Compound, Space group, System, Theory, Remark, Result
NbO2, P21/c, -, r²SCAN, -, hole polaron effective mass 3.2 m_e
non-crystalline N₅₇.₁₄Si₄₂.₈₆, -, Ni incorporated on the Si site, HSE, this method failed its lab check in oxides; a learned potential made the glass; the carrier often lies away from the defect, standard deviation of the (0/-1) charge transition level above the VBM across sites 0.22 eV